{"compound": "Ba₂SrTeO₆", "space_group": "R-3, #148", "method": "DFT-PBEsol", "remark": "doubtful: the cell is unstable against strain in DFT", "C11 [GPa]": 142.4, "C12 [GPa]": 108.0, "C13 [GPa]": 77.56, "C33 [GPa]": 159.0, "C44 [GPa]": 24.25}
{"compound": "VCo2Zn", "space_group": "P4/mmm", "method": "DFT-PBEsol", "remark": "doubtful: the cell is unstable against strain in DFT", "C11 [GPa]": 234.1, "C12 [GPa]": 258.6, "C13 [GPa]": 160.1, "C33 [GPa]": 283.3, "C44 [GPa]": 88.76}
{"compound": "LaBr₂I", "space_group": "R-3m, #166", "method": "rVV10", "remark": "doubtful: the cell is unstable against strain in DFT", "C11 [GPa]": 45.15, "C12 [GPa]": 57.38, "C13 [GPa]": 13.61, "C33 [GPa]": 25.82, "C44 [GPa]": 10.13}
{"compound": "Hf2AgGa", "space_group": "Fm-3m", "method": "PET-MAD-S 1.6 (machine-learned potential)", "C11 [GPa]": 111.5, "C12 [GPa]": 129.5, "C44 [GPa]": 32.80}